Computed values

α-KrF2 (I4/mmm), at 2 GPa / r2SCAN+rVV10 / average volume per atom: 16 Å^3/atom
monoclinic PdAu<sub>2</sub> (#12), -2.4% uniaxial strain along [010] / EAM (force field) / energy difference ΔE with respect to the unstrained lattice: 1.586 meV per atom / applied uniaxial stress (σ > 0 for tension): -1.256 GPa
monoclinic Cd<sub>4</sub>Hg<sub>2</sub>SeTe<sub>5</sub> (#8) / PET-OMat-S (machine-learned potential) / ΔH<sub>f</sub>: -0.4 eV atom⁻¹
rhombohedral Ta<sub>3</sub>WCo<sub>8</sub> (#160), no spin / PBEsol / electronic DOS in a window of about ±0.4 eV centered on the Fermi energy: 1.483 states/eV per atom / energy relative to the ferromagnetically initialized state: 0.99 meV per Co atom
BAl3Sb2As2 (Cmm2) / r2SCAN / ΔH<sub>f</sub>: -0.1 eV atom⁻¹
γ-FeSi<sub>2</sub>, +1.5% biaxial strain in the (111) plane / HSE06 / electronic DOS in a window of about ±0.2 eV centered on the Fermi energy: 0.564 states/eV per atom / mean carrier speed at the Fermi energy: 6.907 10⁵ m/s
KLiTlBi (R3m) / PBEsol / G<sub>VRH</sub>: 8.33 GPa / polycrystalline Young's modulus (Hill): 21.45 GPa / stiffness matrix element C11: 35.74 GPa / stiffness matrix element C12: 14.24 GPa / stiffness matrix element C13: 11.39 GPa / stiffness matrix element C33: 17.49 GPa
rhombohedral AsP<sub>3</sub> (#160), -2.25% biaxial strain in the (0001) plane, other dimensions held / rev-vdW-DF2 / electronic DOS in a window of about ±0.2 eV centered on the Fermi energy: 0.225 states/eV per atom / mean carrier speed at the Fermi energy: 6.211 10⁵ m/s / average in-plane stress (σ<sub>xx</sub> + σ<sub>yy</sub>)/2 (tensile > 0): -4.015 GPa
monoclinic ordered PbS₀.₂₅Se₀.₂₅Te₀.₅ (C2/m, #12) / PBEsol / calculated electronic band gap: 0.4 eV
Ge₄SSeSn₄Te₆ (Pm, no. 6), -2% biaxial strain in the (001) plane / PBEsol / energy difference ΔE with respect to the unstrained lattice: 5.933 meV per atom / average in-plane stress (σ<sub>xx</sub> + σ<sub>yy</sub>)/2 (tensile > 0): -1.718 GPa
monoclinic AlNF (#12) / sX-LDA / electron band mass: 0.53 m0
monoclinic Ca<sub>2</sub>NbN<sub>3</sub> (#15), -1% biaxial strain in the (010) plane / PBEsol / average volume per atom: 15 Å^3/atom
tetragonal CoGa<sub>2</sub> (#123) / optB88-vdW / ΔH<sub>f</sub>: -0.2 eV atom⁻¹
rhombohedral Sn<sub>2</sub>Ge<sub>5</sub>Se<sub>7</sub> (#166), -1.5% biaxial strain in the (0001) plane / MACE-MPA-0 (machine-learned potential) / energy difference ΔE with respect to the unstrained lattice: 2.267 meV per atom / average in-plane stress (σ<sub>xx</sub> + σ<sub>yy</sub>)/2 (tensile > 0): -1.015 GPa
AgSbF4 (P4/mmm) / PBEsol / directionally averaged hole effective mass (harmonic mean): 1.648 m0 / median optical transition energy: 6.866 eV
cubic MnRhCoAl (#216) / PBEsol+DMFT / maximum dynamically screened moment of a d shell in the paramagnetic state: 3.547 Bohr magnetons / maximum equal-time d-shell moment: 3.715 Bohr magnetons
orthorhombic Cs<sub>2</sub>ZnSi (#63) / PBEsol / average volume per atom: 36 Å^3/atom
orthorhombic In<sub>3</sub>BP<sub>4</sub> (#38) / SCAN (remark: doubtful: it includes the strain energy of another functional's geometry) / ΔH<sub>f</sub>: -0.1 eV atom⁻¹
tetragonal Ir<sub>3</sub>NiSi<sub>2</sub> (#122) / HSE06 (remark: doubtful: it includes the strain energy of another functional's geometry) / ΔH<sub>f</sub>: -0.6 eV atom⁻¹
Pt6InSb (P4/mmm) / TPSS / calculated electronic band gap: 0.0 eV
HfFeBC (P4/nmm), +3% biaxial strain in the (001) plane / r2SCAN+SOC (remark: not the ground state) / magnetization M: 0.3 μ_B/atom
orthorhombic FeCoNi<sub>3</sub> (#63) / PBEsol / magnetization M: 1.3 μ_B/atom
orthorhombic In<sub>5</sub>B<sub>2</sub>P<sub>5</sub>As<sub>2</sub> (#44) / r2SCAN (remark: doubtful: the gap is so narrow that the bands may be crossed or inverted) / calculated electronic band gap: 0.1 eV
rhombohedral LuYAsSb (#160), on the lattice of LaYAsSb / HSE06 / calculated electronic band gap: 0.0 eV